formula, theory, remark, harmonic free energy of adsorption at 10 Pa (200 °C) [eV], harmonic free energy of adsorption at 10 Pa (300 °C) [eV], harmonic free energy of adsorption at 10 Pa (400 °C) [eV]
CO adsorbed on the Ir(111) surface, optB88-vdW//rev-vdW-DF2, the same calculation in rev-vdW-DF2 missed its lab check on binding energies, -0.96, -0.73, -0.50
SiF₂(CH₃)₂ adsorbed on the Ru(0001) surface, r²SCAN+rVV10//rev-vdW-DF2, the same calculation in rev-vdW-DF2 missed its lab check on binding energies, 0.59, 0.82, 1.05
"SiCl₃F(ads) on Si-terminated TiSi₂(111), C54 phase", optB88-vdW//rev-vdW-DF2, the same calculation in rev-vdW-DF2 missed its lab check on binding energies, 0.73, 0.97, 1.21
SiBr₃N(CH₃)₂ adsorbed on the Si-terminated Mo₅Si₃(110) surface, optB88-vdW//rev-vdW-DF2, the same calculation in rev-vdW-DF2 missed its lab check on binding energies, 0.60, 0.89, 1.17
MoOF₄ adsorbed on the Mo(111) surface, rev-vdW-DF2, "this method missed its lab check on binding energies; some starts fell apart, so it may be short-lived", -3.30, -3.03, -2.75
CH₂CNH adsorbed on the Rh(111) surface, RPBE//rev-vdW-DF2, the same calculation in rev-vdW-DF2 missed its lab check on binding energies, 0.17, 0.46, 0.74
N₂ adsorbed on the Si-terminated (112) surface of tetragonal MoSi₂, optB88-vdW//rev-vdW-DF2, the same calculation in rev-vdW-DF2 missed its lab check on binding energies, 0.71, 0.88, 1.05
Al(CH₃)ClF adsorbed on the Al-terminated RuAl(100) surface, RPBE//rev-vdW-DF2, the same calculation in rev-vdW-DF2 missed its lab check on binding energies, -0.15, 0.14, 0.42
Si2Cl6 adsorbed on Si-terminated IrSi(011) (axes b < a < c), rev-vdW-DF2, this method missed its lab check on binding energies, 0.74, 1.00, 1.25
CH₃CH₂CH₃ on the Ni/Si-terminated NiSi(010) surface (b < a < c setting), rev-vdW-DF2, this method missed its lab check on binding energies, 0.75, 0.97, 1.18
CH3NC(CH3)NCH2 adsorbed on Al/Rh-terminated RhAl(110), optB88-vdW//rev-vdW-DF2, the same calculation in rev-vdW-DF2 missed its lab check on binding energies, -1.09, -0.79, -0.49
SiClF3 adsorbed on Si-terminated NbSi2(10-12), r²SCAN+rVV10//rev-vdW-DF2, the same calculation in rev-vdW-DF2 missed its lab check on binding energies, 0.85, 1.08, 1.30
AlHCl₂ adsorbed on Al-terminated γ-TiAl(110), optB88-vdW//rev-vdW-DF2, the same calculation in rev-vdW-DF2 missed its lab check on binding energies, -0.62, -0.35, -0.10
SiHCl₃ adsorbed on the Ni(111) surface, optB88-vdW//rev-vdW-DF2, "the same calculation in rev-vdW-DF2 missed its lab check on binding energies; some starts fell apart, so it may be short-lived", 0.63, 0.86, 1.09
AlFI₂ adsorbed on the Al-terminated Al₃Ti(110) surface, optB88-vdW//rev-vdW-DF2, the same calculation in rev-vdW-DF2 missed its lab check on binding energies, -1.00, -0.73, -0.46
AlBr3 adsorbed on W(110), optB88-vdW//rev-vdW-DF2, "the same calculation in rev-vdW-DF2 missed its lab check on binding energies; a pose with a barely broken bond is lower; some starts fell apart, so it may be short-lived", -1.42, -1.17, -0.92
HCHO adsorbed on Si-terminated PtSi(011) (axes b < a < c), rev-vdW-DF2, this method missed its lab check on binding energies, -0.68, -0.42, -0.16
cyclo-CH₂CH₂CH₂CHCH adsorbed on the Al/Sc-terminated Al₃Sc(111) surface, r²SCAN+rVV10//rev-vdW-DF2, the same calculation in rev-vdW-DF2 missed its lab check on binding energies, 0.37, 0.65, 0.92
AlI(ads) on IrAl(110) with Al/Ir termination, optB88-vdW//rev-vdW-DF2, the same calculation in rev-vdW-DF2 missed its lab check on binding energies, -2.07, -1.82, -1.57
Si₂H₆ adsorbed on the Si-terminated Mo₃Si(110) surface, optB88-vdW//rev-vdW-DF2, the same calculation in rev-vdW-DF2 missed its lab check on binding energies; an adsorbate has partly split, -0.20, 0.08, 0.35
Al(C₂H₅)F₂(ads) on CoAl(110) with Al/Co termination, rev-vdW-DF2, this method missed its lab check on binding energies, -0.38, -0.10, 0.18
"N₂(ads) on TiSi(210) (Si-term., b < c < a)", rev-vdW-DF2, this method missed its lab check on binding energies, 0.38, 0.60, 0.81
Al(C₂H₅)₂Br adsorbed on the Al-terminated Al₃Ta(110) surface, rev-vdW-DF2, "this method missed its lab check on binding energies; some starts fell apart, so it may be short-lived", -0.34, -0.06, 0.22
SiF₃N(CH₃)₂ adsorbed on the Si-terminated (112) surface of tetragonal WSi₂, optB88-vdW//rev-vdW-DF2, the same calculation in rev-vdW-DF2 missed its lab check on binding energies, 0.51, 0.79, 1.06
Ni(EtCp)2 adsorbed on Ni-terminated δ-Ni2Si(100) (axes b < a < c), optB88-vdW//rev-vdW-DF2, the same calculation in rev-vdW-DF2 missed its lab check on binding energies, -0.55, -0.23, 0.09
AlCl₂I/θ-CuAl₂(001) (Al-terminated), rev-vdW-DF2, this method missed its lab check on binding energies, -0.68, -0.42, -0.16
MoOCl₃* on the Mo/N-terminated β-Mo₂N(001) surface, RPBE//rev-vdW-DF2, the same calculation in rev-vdW-DF2 missed its lab check on binding energies, -2.06, -1.73, -1.41
CH₃NC(CH₃)NCH₂ adsorbed on the Co(0001) surface, optB88-vdW//rev-vdW-DF2, the same calculation in rev-vdW-DF2 missed its lab check on binding energies, -1.06, -0.77, -0.48
SiH₂I₂(ads) on CoSi(100) with Co/Si termination, r²SCAN+rVV10//rev-vdW-DF2, "the same calculation in rev-vdW-DF2 missed its lab check on binding energies; an adsorbate has partly split; some starts fell apart, so it may be short-lived; the slab's lower magnetic state isn't used", -1.44, -1.17, -0.91